{"formula": "SnV3C2", "sg": "P63/mmc", "xc": "HSE06 hybrid DFT", "calculated band-gap energy [eV]": 0.00}